Task: estimate the r²SCAN result for VNbCS [R3m, No. 160].
Answer: elastic constant C13 158.9 GPa, elastic constant C33 324.6 GPa, elastic constant C44 95.99 GPa, Drude plasma energy (mean over directions) 3.928 eV, Drude plasma energy (in the basal plane) 4.525 eV and Drude plasma energy (along c) 2.311 eV